Within HSE06-D3(BJ)//r2SCAN+rVV10 with a CCSD(T) cluster correction, the etch step (*O)SiF(CH3)2 + H2O(g) → *OH + SiF(CH3)2(OH)(g) (H2O breaking the last Si-O back bond) on (101) surface of α-cristobalite SiO2 with a single-silanol density of 4.9 nm⁻² (lateral cell size: 1.63 nm²) (remark: r2SCAN+rVV10 missed its lab check on barriers) is found to have a reaction barrier measured from the adsorbed initial state of 1.72 eV, a saddle-point energy relative to the separated-reactant asymptote of 1.08 eV and an activation energy of the reverse reaction starting from the adsorbed products of 1.34 eV.
Within RPBE//r2SCAN+rVV10, the etch step (*Ge)(*GeH)GeF2 + HF(g) → (*GeH)GeF3 + *GeH (HF breaking the Ge-Ge back bond; once the site has reacted with 1 HF) on Ge(110), with one H on each top Ge atom (1.36 nm² cell) (remark: r2SCAN+rVV10 missed its lab check on barriers; a higher saddle may lie on the way) is found to have a reaction barrier measured from the adsorbed initial state of 1.45 eV, a saddle-point energy relative to the separated-reactant asymptote of 1.28 eV and a reverse activation energy of 1.87 eV.
Within ωB97M-V//r2SCAN+rVV10 with a CCSD(T) cluster correction, the reaction NH2* + H2S → SH* + NH3 (surface group's replacement) on β-Si3N4(10-10) with 4.5 NH2 and 4.5 NH per nm² (1.32 nm² cell) (remark: not checked against measurements) is found to have an activation barrier, largest rise from a minimum to a saddle of 0.99 eV.
The etch step Cl(g) → Cl (on the site's own Si), with the surface's Ge-Si parted (the first reaction of Cl• near the Si-Si back bond of (*Ge)(*Si)SiCl2; once the site has reacted with 1 Cl2; Ge in place of one of the site's Si neighbours) on (100) silicon with a 2×1 dimer reconstruction and every dimer atom singly Cl-terminated (lateral cell size: 1.18 nm²) was studied in r2SCAN+rVV10 (remark: this method missed its lab check on barriers; another bond may react more easily; includes the strain of a crowded layer; semilocal DFT tends to lower or remove radicals' barriers), where its reaction barrier measured from the adsorbed initial state equals 0.08 eV and its reverse activation energy equals 2.30 eV.
The etch step (*Si)SiCl3 + Cl(g) → *Si• + SiCl4(g) (Cl• breaking the last Si-Si back bond; once the site has reacted with 2 Cl2) on Si0.5Ge0.5(100)-(2×1), with one Cl on each dimer atom (at a site where one Si atom starts bonded to Cl at 2.05, Cl at 2.06, Cl at 2.06, Si at 2.46 Å, 1.22 nm² cell) was studied in rev-vdW-DF2//r2SCAN+rVV10 (remark: r2SCAN+rVV10 missed its lab check on barriers; includes the strain of a crowded layer; one random arrangement of the alloy; semilocal DFT tends to lower or remove radicals' barriers), where its reaction barrier with respect to the adsorbed reactant equals 0.30 eV and its activation energy of the reverse reaction, measured from the adsorbed products equals 3.91 eV.